{"compound": "YbNi2Si2", "space_group": "No. 139", "system": "+1.5% (100) biaxial strain", "method": "HSE12s", "density of states within about 0.2 eV of the Fermi energy [states/eV per atom]": 0.460, "total energy per atom referenced to zero strain [meV per atom]": 4.223, "average of the two in-plane principal stresses (tension taken as positive) [GPa]": 2.943}
{"compound": "RbCu4S3", "space_group": "P4/mmm", "system": "on the lattice of KCu4S3", "method": "revTPSS", "remark": "doubtful: the average over energy may be far from the value at the Fermi level itself, and can even change the other way", "density of states within about 0.2 eV of the Fermi energy [states/eV per atom]": 0.502}
{"compound": "ZrAuAl", "space_group": "No. 194", "system": "+3% [11-20] uniaxial strain", "method": "LAK", "density of states within about 0.2 eV of the Fermi energy [states/eV per atom]": 0.812}
{"compound": "Ni2CuAl", "space_group": "No. 47", "method": "DFT (LDA)", "density of states within about 0.2 eV of the Fermi energy [states/eV per atom]": 0.366, "Fermi-surface average of v_F [10⁵ m/s]": 5.360}
{"compound": "Y2ScZn", "space_group": "No. 99", "method": "HSEsol", "density of states within about 0.2 eV of the Fermi energy [states/eV per atom]": 0.760, "Fermi-surface average of v_F [10⁵ m/s]": 2.531}
{"compound": "yttrium nickel borocarbide (YNi2B2C)", "space_group": "No. 139", "system": "+2.4% (100) biaxial strain", "method": "DFT-HSE06", "density of states within about 0.2 eV of the Fermi energy [states/eV per atom]": 0.424}
{"compound": "Y2SnAlC", "space_group": "No. 123", "method": "WC", "density of states within about 0.2 eV of the Fermi energy [states/eV per atom]": 0.504}
{"compound": "LaPd2Ga3", "space_group": "No. 191", "method": "LDA (VWN)", "density of states within about 0.2 eV of the Fermi energy [states/eV per atom]": 0.411}